Task: estimate the binary-encounter-Bethe (BEB) theory on G0W0 levels//ωB97X-D3(BJ) result for gaseous Zn(CH2SiMe3)Cl (name: chloro(trimethylsilylmethyl)zinc) (remark: not checked against measurements).
Answer: electron energy at the peak of the ionization cross section 72 eV

Task: estimate the rev-vdW-DF2 result for Si2Cl6 adsorbed on Si-terminated IrSi(011) (axes b < a < c) precovered with 2.5 CH2CHCH2 per nm² (surface cell area 1.57 nm²) (remark: this method missed its lab check on clean surfaces).
Answer: adsorption energy (negative if bound) -0.52 eV and change in adsorption energy from the clean surface (positive if weaker) 0.04 eV

Task: estimate the HSE06 result for F on O's site next to W on Hf's site in HfZrO4 in Pc (polar orthorhombic phase, Hf and Zr in alternate (001) planes, charge +1, spin 1, on the O site with 2 Hf and 1 Zr at a mean 2.11 Å, about C1 symmetry, nucleus: O with 1 W at 2.06 Å, 1 Hf at 2.15 Å and 2 Zr at 2.18 to 2.29 Å, 2.06 Å from the atom with the most spin).
Answer: principal ¹⁷O hyperfine value (smallest in size) 1.13 MHz, principal ¹⁷O hyperfine value (middle in size) -4.54 MHz, principal ¹⁷O hyperfine value (largest in size) 5.70 MHz and core-polarization part of the isotropic ¹⁷O hyperfine coupling 1.50 MHz

Task: estimate the r²SCAN + harmonic transition-state theory result for a Si dangling bond (backed by two Ge and one Si) near the interface of HfO2/SiO2 on Si0.75Ge0.25(001) strained to Si (0.6 Å into the Si0.75Ge0.25 from interface 4, the lower (001) face of Si0.75Ge0.25 against SiO2, total charge 0, reaction: Si-H + H2O → Si-OH + H2) (remark: one path at one site in one model; only H's modes are counted; no tunnelling; not checked against measurements).
Answer: kinetic isotope effect on the forward rate, hydrogen over deuterium (at 125 °C) 3.9, kinetic isotope effect on the forward rate, hydrogen over deuterium (at 400 °C) 2.5, kinetic isotope effect on the reverse rate, hydrogen over deuterium (at 125 °C) 1.8 and kinetic isotope effect on the reverse rate, hydrogen over deuterium (at 400 °C) 1.9

Q: What does HSE06 on r²SCAN geometries give for the antimony recoil atom in antimony(III) telluride (tetradymite-type (R-3m), 6-fold Te coordination of the PKA, 140 atoms, 0 K, r2SCAN+rVV10 lattice constants, PKA direction [-1 0.13 0.87 0.07] in four-index hexagonal notation, 18° from the nearest PKA→neighbour bond vector, passing 0.9 Å from the Te atom 2.8 Å along its path, one run with E_PKA = 32.6 eV) (remark: not checked against measurements)?
A: The energy stored in the relaxed damage is 2.93 eV.

Task: estimate the HSE06 result for a N–Al defect pair (NB–AlB) in h-boron nitride (at the measured lattice, charge -1, spin 1/2, about C1 symmetry, nucleus: N with 3 B at 1.43 to 1.48 Å, 1.48 Å from the atom with the most spin, the lower in isotropic coupling's size of 2 such) (remark: this charge is never the stable one; a lower, rearranged state exists).
Answer: net p spin on the atom (in its PAW sphere) 0.022 electrons

Q: What does r²SCAN+rVV10 give for a GaAs(110) slab with 6.7 HCl per nm² adsorbed on its originally bare surface (1.35 nm² surface cell) (remark: a rebuilt layer, which a real surface needn't reach; from a provisional projection)?
A: The mean ICOHP of the intact back bonds to Ga before the modification (lifted surface As bonded to 2 H of the added atoms) is -5.55 eV and the mean ICOHP of the intact back bonds to Ga after the modification (lifted surface As bonded to 2 H of the added atoms) is -4.79 eV.

Task: estimate the PBEsol result for the band of the O-H stretch of weakly hydrogen-bonded OH bonded to Si (the lower in wavenumber of 2 such; one mode per cell) at the reacting site after the step Mg-O-H* + HfCl4 → Mg-O-HfCl3* + HCl (earlier: MgCp2 binds at O-H and loses Cp as CpH, then H2O replaces the grafted group's Cp with OH, releasing CpH) on α-cristobalite SiO2(101) with 4.9 single silanols per nm² (1.6 nm² cell) (remark: not checked against measurements; the product may have lower forms).
Answer: infrared intensity (per cell, field normal to the surface) 330 km/mol